{"compound": "Sn2SiS4", "space_group": "P2/c", "method": "r2SCAN+rVV10", "magnetic moment [μB per atom]": 0.00}
{"compound": "K4CdSb2", "space_group": "R-3m", "method": "r2SCAN+rVV10", "magnetic moment [μB per atom]": 0.00}
{"compound": "Pt4Sn3As2Se3", "space_group": "R3", "method": "r2SCAN", "magnetic moment [μB per atom]": 0.00}
{"compound": "α-thorium dicarbide", "method": "vdW-DF3-opt2", "magnetic moment [μB per atom]": 0.00}